DFT results

product complex of the gas-phase ligand exchange Ti(N(CH3)2)4 + Al(CH3)2Cl → Ti(N(CH3)2)3Cl + Al(N(CH3)2)(CH3)2, S = 0 | PBE0-D3(BJ)//ωB97X-D3(BJ) (remark: not checked against measurements) | enthalpy at 298 K relative to the separated reactants: -151.5 kJ/mol